The reaction MoCl5 → MoCl4* + Cl* at a full inhibitor layer of pyridine (bound by pyridine → C5H4N* + ½ H2; 4.5 per nm²) on bare (100) face of TiN (in-plane cell area 1.78 nm², pressure of the gas 10 Pa) was studied in transition-state theory on rev-vdW-DF2//r²SCAN+rVV10 (remark: not checked against measurements; each molecule is taken to wait as the bound ion; from a constrained structure, not a true saddle; the top may be a constrained point on the way into the layer; with estimated vibrations), where its log10(k_rev/s⁻¹) at 400 °C equals 8.2.
The reaction Ru(PhEt)(Et-chd) → C16H21Ru* + H* (by C-H scission; Ru(PhEt)(Et-chd) = (1-ethyl-1,4-cyclohexadiene)(ethylbenzene)ruthenium) on clean Mo(110) (in-plane cell area 1.12 nm², pressure of the gas 10 Pa) was studied in transition-state theory on r²SCAN+rVV10 (remark: this method missed its lab check on sticking probabilities; crowded by its periodic images), where its log10(k_rev/s⁻¹) at 250 °C equals 5.7 and its log10 of the reactive uptake coefficient at 250 °C equals 0.0.
Within transition-state theory on optB88-vdW//r²SCAN+rVV10, the reaction Ru(acac)2(CO)2 → C12H13O6Ru* + H* (by C-H scission; Ru(acac)2(CO)2 = bis(acetylacetonato)dicarbonylruthenium) on clean Ru(0001) (in-plane cell area 1.57 nm², pressure of the gas 10 Pa) (remark: r2SCAN+rVV10 missed its lab check on sticking probabilities; with estimated vibrations) is found to have a log10(k_rev/s⁻¹) at 250 °C of 3.4 and a log10 of the reactive uptake coefficient at 250 °C of 0.0.
The reaction [C5H7O2]* + Hf(NMe2)4 → NMe2* + [C5H7O2]Hf(NMe2)3* (Hf(NMe2)4 = tetrakis(dimethylamido)hafnium) at a full inhibitor layer of acetylacetone (enol) (bound by Hacac + OH* → C5H7O2* + H2O; 3.3 per nm²) on amorphous HfO2 with 6.7 OH/nm² (in-plane cell area 1.19 nm², pressure of the gas 10 Pa) was studied in transition-state theory on HSE06-D3(BJ)//r²SCAN+rVV10 (remark: not checked against measurements; a product has no bond to the surface, and might desorb; from a constrained structure, not a true saddle; one patch of a glass that a learned potential made; with estimated vibrations), where its log10(k_rev/s⁻¹) at 250 °C equals -4.9.
Within transition-state theory on rev-vdW-DF2//r²SCAN+rVV10, the reaction O-H* + WOCl4 → O-WOCl3* + HCl on amorphous Al2O3 with 7.2 OH/nm² (in-plane cell area 1.11 nm², pressure of the gas 10 Pa) (remark: this method missed its lab check on sticking probabilities; a higher saddle may lie on the way; one patch of a glass that a learned potential made; other bonds change too; the slab has a lower form) is found to have a log10(k_rev/s⁻¹) at 250 °C of 8.4 and a log10 of the reactive uptake coefficient at 250 °C of 0.0.
The reaction Zr(NMe2)4 → C8H23N4Zr* + H* (by C-H scission; Zr(NMe2)4 = tetrakis(dimethylamido)zirconium) at a full inhibitor layer of butanethiol (bound by BuSH → C4H9* + S* + ½ H2; 2.7 per nm²), less one molecule per cell, on bare W(110) (1.48 nm² cell, gas at 10 Pa) was studied in transition-state theory on optB88-vdW//r²SCAN+rVV10 (remark: not checked against measurements; from a constrained structure, not a true saddle; other bonds change too; the top may be a constrained point on the way into the layer; with estimated vibrations), where its log10(k_rev/s⁻¹) at 250 °C equals 5.3 and its log10 of the reactive uptake coefficient at 250 °C equals -1.0.
The reaction N-H* + Mo(NtBu)2(NMe2)2 → N-Mo(NtBu)2(NMe2)* + HNMe2 (Mo(NtBu)2(NMe2)2 = bis(tert-butylimido)bis(dimethylamido)molybdenum) at a full inhibitor layer of acetic acid (bound by AcOH + NH2* → C2H3O2* + NH3; 4.3 per nm²) on amorphous Si3N4 with 4.3 NH2 and 4.3 NH per nm² (1.16 nm² cell, gas at 10 Pa) was studied in transition-state theory on ωB97M-V//r²SCAN+rVV10 (remark: not checked against measurements; an unconfirmed saddle; its edge-sharing tetrahedra may be unusually reactive; one patch of a glass that a learned potential made; the slab has a lower form; with estimated vibrations), where its log10(k_rev/s⁻¹) at 250 °C equals 10.6 and its log10 of the reactive uptake coefficient at 250 °C equals -18.9.
Within transition-state theory on rev-vdW-DF2//r²SCAN+rVV10, the reaction Ru(tmm)(CO)3 → Ru(tmm)(CO)2* + CO* (Ru(tmm)(CO)3 = tricarbonyl(trimethylenemethane)ruthenium) at a full inhibitor layer of acetylacetone (enol) (bound by Hacac → C5H7O2* + H*; 2.6 per nm²), less one molecule per cell, on bare C54-TiSi2(001) (1.57 nm² cell, gas at 10 Pa) (remark: not checked against measurements; from a constrained structure, not a true saddle; other bonds change too; the inhibitors move aside, over an unknown barrier; the slab has a lower form; with estimated vibrations) is found to have a log10(k_rev/s⁻¹) at 250 °C of 5.8.